GGA-PBE predicts that Ti5Al2C3 [R-3m] (+1% uniaxial strain along [0001]) has an average DOS within approximately ±0.2 eV of the Fermi level of 0.324 states/eV per atom, an energy relative to the unstrained structure of 1.104 meV atom⁻¹ and a longitudinal stress in uniaxial tension (+) or compression (−) of 2.585 GPa. rSCAN gives the strontium nitride Sr2N [No. 166] an average DOS within approximately ±0.2 eV of the Fermi level of 0.304 states/eV per atom and an average Fermi velocity of 4.936 10⁵ m/s. GGA-PBEsol predicts that the niobium carbide NbC [No. 194] has an average DOS within approximately ±0.2 eV of the Fermi level of 0.456 states/eV per atom and an average Fermi velocity of 5.881 10⁵ m/s. LDA gives FeSi [Pm-3m] (remark: doubtful) an average DOS within approximately ±0.2 eV of the Fermi level of 0.249 states/eV per atom.